DFT results

| crystal | space group | system | theory | remark | result |
|---|---|---|---|---|---|
| MgScCu | Cmcm, orthorhombic | - | r²SCAN+SOC | - | density of states within about 0.2 eV of the Fermi level 0.651 states/eV per atom |
| SrIrNiB2 | I-4m2, tetragonal | - | DFT-HSE06 | - | density of states within about 0.2 eV of the Fermi level 0.252 states/eV per atom |
| TiSnS3Se | Pm, monoclinic | - | LDA (VWN) | - | density of states within about 0.2 eV of the Fermi level 0.294 states/eV per atom |
| Pt5Au | P4/mmm | at 5 GPa | DFT (LDA) | - | density of states within about 0.2 eV of the Fermi level 1.434 states/eV per atom |
| MoWN2 | P-6m2 | on the lattice of ZrWN2 | vdW-DF3-opt1 | - | density of states within about 0.2 eV of the Fermi level 0.795 states/eV per atom; mean Fermi velocity 4.097 10⁵ m/s |
| Pd2AuZn3 | P4/mmm | - | OFR2 | - | density of states within about 0.2 eV of the Fermi level 0.273 states/eV per atom |
| SrCuO2 | Cmcm | -3% biaxial strain in the (010) plane, other dimensions held | WC | doubtful: a missing or small moment may come from starting with too little spin, or none | density of states within about 0.2 eV of the Fermi level 0.170 states/eV per atom |
| SrGaP | P4/nmm, tetragonal | - | DFT-r2SCAN | - | density of states within about 0.2 eV of the Fermi level 0.169 states/eV per atom |
| TiW2Mo2C5 | P3m1, trigonal | - | DFT-HSE06 | - | density of states within about 0.2 eV of the Fermi level 0.240 states/eV per atom; spin polarisation near the Fermi level 26.27 %; largest spin moment on one atom 0.354 μB |
| CsNaCrCl6 | P312, trigonal | keeping the CsNaMoCl6 lattice | DFT-HSE06 | doubtful: the run may have ended in a false, metastable or unconverged electronic or spin state | density of states within about 0.2 eV of the Fermi level 0.569 states/eV per atom; spin polarisation near the Fermi level 99.67 % |
| V3Au5 | Amm2, orthorhombic | - | MS-B86bl | - | density of states within about 0.2 eV of the Fermi level 0.727 states/eV per atom; spin polarisation near the Fermi level 24.42 %; largest spin moment on one atom 2.037 μB |
| CaAlNi4 | F-43m, cubic | - | DFT-r2SCAN | - | density of states within about 0.2 eV of the Fermi level 0.685 states/eV per atom |
| Ca2PdPtN2 | Pmmm | - | revTPSS | - | density of states within about 0.2 eV of the Fermi level 0.396 states/eV per atom |
| Ti4ZnInO2 | P-6m2, hexagonal | - | rev-vdW-DF2 | - | density of states within about 0.2 eV of the Fermi level 0.687 states/eV per atom |
| Hf2ZrSe4Te2 | P3m1 | at 1 GPa | rev-vdW-DF2 | - | density of states within about 0.2 eV of the Fermi level 0.240 states/eV per atom |
| Zr2NbIr2 | Immm, orthorhombic | - | DFT (LDA) | doubtful: the average over energy may be far from the value at the Fermi level itself, and can even change the other way | density of states within about 0.2 eV of the Fermi level 0.903 states/eV per atom |
| TiCuZn | P63/mmc, hexagonal | - | MS2 | - | density of states within about 0.2 eV of the Fermi level 0.626 states/eV per atom |
| BaCuZnAs2 | I-4m2, tetragonal | - | DFT-r2SCAN | - | density of states within about 0.2 eV of the Fermi level 0.406 states/eV per atom; Drude plasma energy (mean over directions) 3.576 eV; Drude plasma energy (in the basal plane) 3.761 eV; Drude plasma energy (along c) 3.175 eV; resistivity times mean free path, ρλ (mean over directions) 20.69 10⁻¹⁶ Ω m²; resistivity times mean free path, ρλ (in the basal plane) 18.56 10⁻¹⁶ Ω m² |
| ordered Au2Te0.5Se2.5 | I4/m, tetragonal | - | WC | - | density of states within about 0.2 eV of the Fermi level 0.422 states/eV per atom |
| ZrIn3 | I4/mmm, tetragonal | -1.2% (001) biaxial strain | r²SCAN+D3(BJ)-ATM | - | density of states within about 0.2 eV of the Fermi level 0.303 states/eV per atom; mean Fermi velocity 7.321 10⁵ m/s; energy relative to the unstrained cell 4.224 meV/atom; mean in-plane stress, positive in tension -2.661 GPa |
| Ni6InSn | P-6m2, hexagonal | - | DFT-PBEsol | - | density of states within about 0.2 eV of the Fermi level 1.059 states/eV per atom; shear modulus (Hill average) 71.07 GPa; Young's modulus (Hill average) 188.9 GPa; elastic constant C11 279.4 GPa; elastic constant C12 138.1 GPa; elastic constant C13 123.8 GPa |
| HfTi2C | Cmmm | - | DFT (LDA) | - | density of states within about 0.2 eV of the Fermi level 0.809 states/eV per atom; mean Fermi velocity 2.856 10⁵ m/s |
| Ca3InO | Pm-3m, cubic | - | DFT (LDA) | - | density of states within about 0.2 eV of the Fermi level 0.756 states/eV per atom |
| Zr2CrAu | Fm-3m, cubic | keeping the Zr2MoAu lattice | LDA (VWN) | - | density of states within about 0.2 eV of the Fermi level 1.097 states/eV per atom; mean Fermi velocity 2.663 10⁵ m/s; largest spin moment on one atom 0.000 μB |